Simulation summary

| crystal | space group | case | method | remark | result |
|---|---|---|---|---|---|
| hexagonal CoRu3 | P-6m2, hexagonal | neutral antisite cobalt on the ruthenium sublattice (next to 3 Co and 9 Ru), supercell size: 36 atoms | HSE06 | doubtful: the cells may be in different spin or electronic states, so their differences needn't come from the stated change | density of states within about 0.4 eV of the Fermi level 0.614 states/eV per atom; spin polarisation near the Fermi level -4.87 %; net spin moment of the cell 22.72 μB; largest spin moment on one atom 2.282 μB |
| Hf4Ti2CN5 | P3m1 | neutral Hf vacancy (site 4 of 4), 48-atom cell | PBEsol | - | density of states within about 0.4 eV of the Fermi level 0.293 states/eV per atom |
| D019 Ir3W | - | - | HSE06 | - | density of states within about 0.4 eV of the Fermi level 0.409 states/eV per atom |
| tetragonal Ge2Ni5S8Sb | P-42m, tetragonal | middle pair | LDA | - | density of states within about 0.4 eV of the Fermi level 0.719 states/eV per atom |
| hexagonal Al2Pt3Sr | P6/mmm, hexagonal | silicon incorporated on the aluminum sublattice, 8.33% Si doping | MS-PBEl | - | density of states within about 0.4 eV of the Fermi level 0.290 states/eV per atom |
| triclinic B4CrW3 | P1, triclinic | carbon incorporated on the boron sublattice (site 4 of 4), substituted fraction x = 1/16 | rev-vdW-DF2 | - | density of states within about 0.4 eV of the Fermi level 0.461 states/eV per atom |
| rhombohedral Cr7V6 | R-3m, rhombohedral | zirconium incorporated on the vanadium sublattice (15-fold site), substituted fraction x = 1/24 | mBEEF | - | density of states within about 0.4 eV of the Fermi level 1.034 states/eV per atom |
| monoclinic Au2Cu16Pt3Zn3 | C2, monoclinic | pair in the far arrangement | HSE06 | - | density of states within about 0.4 eV of the Fermi level 0.253 states/eV per atom |
| rhombohedral BaCoF6 | R-3m, rhombohedral | neutral vacant cobalt site, supercell size: 32 atoms | PBEsol | - | density of states within about 0.4 eV of the Fermi level 0.693 states/eV per atom; spin polarisation near the Fermi level -93.33 %; net spin moment of the cell 7 μB; largest spin moment on one atom 1.104 μB |
| Ti2AlC MAX phase | P63/mmc | - | LDA+SOC | - | density of states within about 0.4 eV of the Fermi level 0.415 states/eV per atom |
| rhombohedral ordered YGa1.5Al1.5 | R-3m, rhombohedral | neutral antisite yttrium on the aluminum sublattice, supercell size: 32 atoms | PBEsol | - | density of states within about 0.4 eV of the Fermi level 0.391 states/eV per atom |
| monoclinic HfSe4TaTe2Zr | Cm, monoclinic | - | r²SCAN+D3(BJ) | - | density of states within about 0.4 eV of the Fermi level 0.395 states/eV per atom; energy of mixing from HfZrTaTe6 and HfZrTaSe6 in the Cm structure 15.85 meV/atom |
| hexagonal Hf3In3Ti2 | P6_3/mcm, hexagonal | neutral vacant indium site, supercell size: 32 atoms | PBEsol | - | density of states within about 0.4 eV of the Fermi level 1.110 states/eV per atom |
| monoclinic AsGaS2Y4 | P2/m, monoclinic | neutral antisite gallium on the sulfur sublattice (site 1 of 2), supercell size: 32 atoms | HISS | - | density of states within about 0.4 eV of the Fermi level 0.291 states/eV per atom |
| MgNi3 | P-4m2 | neutral Ni vacancy (12-fold site), 24-atom cell | optB88-vdW | - | density of states within about 0.4 eV of the Fermi level 1.205 states/eV per atom |
| orthorhombic B2Ru | - | titanium incorporated on the ruthenium sublattice, substituted fraction x = 1/8 | AM05 | - | density of states within about 0.4 eV of the Fermi level 0.243 states/eV per atom |